First-principles data

zincblende SiGe, O-B pair (Oᵢ–B_Ge), an ordered alloy, charge -1, Cs symmetry | HSE06 at r2SCAN's lattice | defect bond length d_B-O from a single-k-point calculation in the 64-site supercell: 1.400 Å